ZrTa4W3C8 (R3m), -2.4% biaxial strain in the (0001) plane / DFT (PBEsol) (remark: doubtful) / strain energy 22.74 meV atom⁻¹
orthorhombic CaFe2O4 (Cmcm, no. 63), -1% uniaxial strain along [001] / SevenNet-0 (machine-learned potential) / strain energy 0.654 meV atom⁻¹ / applied uniaxial stress (σ > 0 for tension) -1.909 GPa
rhombohedral In6PAs4Sb (R3, no. 146), +1% uniaxial strain along [1-100], other dimensions held / DFT (PBE) / strain energy 0.596 meV atom⁻¹ / applied uniaxial stress (σ > 0 for tension) 0.787 GPa
ZrTiSe4 (P2/m), +1.5% biaxial strain in the (100) plane / r²SCAN+D3(BJ) / strain energy 4.266 meV atom⁻¹ / half-trace of the in-plane stress tensor (compression negative) 2.018 GPa
SiGe (R-3m), -1% biaxial strain in the (0001) plane / GFN1-xTB (tight binding) / strain energy 2.449 meV atom⁻¹ / half-trace of the in-plane stress tensor (compression negative) -1.726 GPa
CdMnSe2 (R-3m), -2.4% biaxial strain in the (0001) plane / MACE-MPA-0 (machine-learned potential) / strain energy 7.905 meV atom⁻¹ / half-trace of the in-plane stress tensor (compression negative) -2.390 GPa
B20 CoSi (P213), -0.5% biaxial strain in the (001) plane / DFT (LDA) / strain energy 0.733 meV atom⁻¹ / half-trace of the in-plane stress tensor (compression negative) -2.298 GPa
rhombohedral Hf2TiSe6 (R-3, no. 148), +2.4% uniaxial strain along [11-20] / PBE+D3(BJ) / strain energy 3.993 meV atom⁻¹ / applied uniaxial stress (σ > 0 for tension) 2.462 GPa